{"compound": "Nb2MnFe", "space_group": "P4/mmm, No. 123", "method": "PBE", "electronic density of states near the Fermi level (within about 0.2 eV) [states/eV per atom]": 0.788, "near-E_F spin polarization [%]": 50.25, "maximum site-projected spin moment [μB]": 1.221}
{"compound": "GaSb", "space_group": "F-43m", "system": "on the lattice of InSb", "method": "PBEsol", "K_0 [GPa]": 17, "observed": "unstrained GaSb (phase not stated): bulk modulus 56.4 GPa (298 K, cubic, from single-crystal elastic constants)"}